ordered Hf0.5Ti0.5MoN2 (010) [C2/m, monoclinic], 7.2 Å slab by DFT-LDA => density of states within about 0.2 eV of the Fermi level 0.560 states/eV per atom
PdLa3 (100) [Pnma, orthorhombic], 10.8 Å slab by r2SCAN meta-GGA => density of states within about 0.2 eV of the Fermi level 1.280 states/eV per atom
WSc (001) [P4/nmm, tetragonal], 7.5 Å slab by r2SCAN meta-GGA => density of states within about 0.2 eV of the Fermi level 0.778 states/eV per atom
Tl3Sr, slab model of the (111) surface, ~8 Å thick by r2SCAN meta-GGA (remark: doubtful: the k-mesh, or the interpolation on it, may be too coarse) => density of states within about 0.2 eV of the Fermi level 0.662 states/eV per atom
Cu3Au-type Ir3V (311), 4.6 Å slab by HSE06 hybrid DFT => density of states within about 0.2 eV of the Fermi level 0.680 states/eV per atom
Au2GeSb [R-3m] by HISS => density of states within about 0.2 eV of the Fermi level 0.353 states/eV per atom, mean Fermi velocity 12.25 10⁵ m/s
PtCs4O4 (010) [C2/m, monoclinic], 13.2 Å slab by DFT (PBEsol) => density of states within about 0.2 eV of the Fermi level 1.222 states/eV per atom
SnInSc4C2 (11-20) [P-6m2, hexagonal], 6.6 Å slab by HSE06 hybrid DFT (remark: doubtful) => density of states within about 0.2 eV of the Fermi level 0.184 states/eV per atom